Calculated properties

Hf₂GaC [R3̄m]
functional: PBEsol
enthalpy of formation: -0.8 eV/atom